Calculated properties

When a Si DB (SiO2≡Si•) near the SiO2/strained Si0.75Ge0.25(110) interface (Si0.75Ge0.25 lattice-matched to Si) (1.4 Å into the amorphous SiO2 from interface 1, total charge 0, reaction: Si-F + H2O → Si-OH + HF) is calculated with RPBE (remark: one path at one site in one model; an end point may not be fully relaxed; the reactants have a lower arrangement; not checked against measurements), the energy of the initial state relative to the neutral passivated site alone and H2O in the gas is 1.24 eV.